{"compound": "Sc8InSe4", "space_group": "I4/m", "method": "DFT (r2SCAN)", "density ρ [g cm⁻³]": 4.46, "energy relative to competing phases [meV per atom]": 155, "crystal binding energy relative to isolated atoms [eV per atom]": 4.53, "total DOS at the Fermi energy [per eV per atom]": 0.54}
{"compound": "Mn₅O₈", "space_group": "C2/m, No. 12", "system": "temperature: 300", "method": "Boltzmann equation in PET-OMat, on a structure that the potential relaxed and DFT didn't", "off-diagonal fraction κ_OD/κ_L at room temperature (phonon Boltzmann transport, MLFF) [%]": 4.00, "τ_4ph⁻¹/τ_tot⁻¹ for heat-carrying phonons at room temperature (machine-learned potential, Boltzmann equation) [%]": 5.4, "phonon mean free path at 50% cumulative lattice thermal conductivity at room temperature (BTE, machine-learning potential) [nm]": 31.9, "lattice contribution to the a-axis thermal conductivity at room temperature (MLFF + BTE) [W m⁻¹ K⁻¹]": 6.84, "κ_L along b at room temperature (BTE, MLIP) [W m⁻¹ K⁻¹]": 9.85, "phonon thermal conductivity along the c axis at room temperature from the BTE with an ML potential [W m⁻¹ K⁻¹]": 9.85}
{"compound": "In₂CdPo₄", "space_group": "I4̄, No. 82", "method": "r²SCAN+rVV10", "magnetic moment [Bohr magnetons per atom]": 0.00}
{"compound": "Tb5BiTe5", "space_group": "C2/m", "method": "DFT (r2SCAN)", "electron-phonon resistivity at 300 K [μΩ cm]": 35.1}